Q: What does r²SCAN give for TaNbCr4C4N2 [Imm2]?
A: The average distance from Ta to its 6 nearest neighbors is 2.178 angstrom.